First-principles data

Within optB88-vdW//r2SCAN+rVV10, the reaction Ru(EtCp)(dmpd) → Ru(EtCp)* + dmpd* (Ru(EtCp)(dmpd) = (2,4-dimethylpentadienyl)(ethylcyclopentadienyl)ruthenium) at a full inhibitor layer of bis(dimethylamino)dimethylsilane (bound by SiMe2(NMe2)2 → SiC4H12N* + C2H6N*; 1.1 per nm²), less one molecule per cell, on pristine (100) surface of TiN (1.78 nm² supercell) (remark: not checked against measurements; from a constrained structure, not a true saddle) is found to have a TS energy relative to separated reactants of 1.14 eV and a ΔE‡ shift of the TS level by the inhibitor (inhibited − uninhibited, best site on each) of 1.16 eV. Within transition-state theory on optB88-vdW//r2SCAN+rVV10, the reaction MoCl5 → MoCl4* + Cl* at a full inhibitor layer of trimethoxy(propyl)silane (bound by Si(nPr)(OMe)3 → SiC5H13O2* + CH2O* + ½ H2; 2.0 per nm²) on bare W(110) (1.48 nm² cell, gas at 10 Pa) (remark: not checked against measurements; an unconfirmed saddle; the reference layer relaxed to a lower form; with estimated vibrations) is found to have an Arrhenius activation energy referenced to the adsorbed state at 400 °C of 0.90 eV, a base-10 logarithm of the unimolecular rate constant from the adsorbed state in s⁻¹ at 400 °C of 6.4, a base-10 logarithm of the reverse rate coefficient in s⁻¹ at 400 °C of 10.7 and a log10 of the forward rate per site in s⁻¹ at 400 °C, ignoring the reverse reaction of 4.1. A missing O atom (VO) in α-quartz silica (M_tot = 0 μ_B at q = +2, M_tot = 1 μ_B at q = +1) was studied in HISS (remark: one charge is never the lowest (negative U)), where its configuration coordinate displacement ΔQ for the +2/+1 transition equals 4.21 amu^½ Å and its maximum ionic displacement between the +2 and +1 charge states equals 0.63 Å. Within rev-vdW-DF2 with spin-orbit coupling, a 4-layer stack of BN in Ab Bc Ca Ab stacking (sites lettered from the bottom, anions in capitals, doped by two symmetric gates, carriers at 300 K, atoms held fixed) (remark: not checked against measurements; rough if the carriers fill a light pocket) is found to have a μ − E_VBM at an areal hole density of 3×10¹³ cm⁻² of -1 meV, a μ − E_VBM at an areal hole density of 1×10¹³ cm⁻² of 26 meV and a μ − E_VBM at an areal hole density of 0.3×10¹³ cm⁻² of 53 meV. La diffusing by the vacancy mechanism in titanium trialuminide (TiAl3) [I4/mmm] (substitutional on the Al site, paired with V_Al) was studied in PBEsol on r2SCAN geometries (remark: not checked against measurements), where its solute–vacancy binding energy (positive = attractive) equals 1.25 eV. An ordered monolayer of the phosphonic acid C2H7O3P (R-PO(OH)2 → RPO3H* + H*, R = ethyl, H* on a surface anion) on pristine (-111) facet of monoclinic-phase HfO2 was studied in rev-vdW-DF2 (remark: not checked against measurements; a small difference, which magnifies errors; at one density or more, a proton has passed between the heads, so the equation gives their average form; at one density or more, protons moved, so the layer isn't quite the equation's product), where its ΔE per added molecule (2.29 → 4.58 molecules/nm², ΔE < 0 favorable) equals -2.0 eV. Within r2SCAN+rVV10, the reaction Hf* + 4 F* + 2 Si(CH3)3(OCH3)(g) → Hf vacancy + HfF2(OCH3)2(g) + 2 SiF(CH3)3(g) at a top Hf atom (originally bonded to 6 F) on HfF4(100) (1.52 nm² cell) (remark: this method missed its lab check on which materials etch) is found to have an overall reaction energy per atom removed of 3.36 eV. Ga-doped monoclinic ZrO2 (P21/c) with Ga on 6.25% of cation sites and charge-compensating vacancies on 1.56% of O sites (epitaxial constraint: polar phase (001), biaxial strain -3%, orientation of lowest energy for this phase, 1 SQS, Zr30Ga2O63) was studied in LDA (remark: not checked against measurements), where its min(a_pc, b_pc, c_pc) equals 4.857 Å, its intermediate pseudocubic lattice parameter equals 5.041 Å and its largest pseudocubic lattice parameter equals 5.369 Å.